Computed values

* ZrHf2SiO8 (Cmm2), same cell size and shape as Hf2TiSiO8: mBJ harmonic mean of the directional hole effective masses 2.507 m₀
* Zn3Sn2MgO6 (P4mm): DFT (LDA) harmonic mean of the directional hole effective masses 0.845 m₀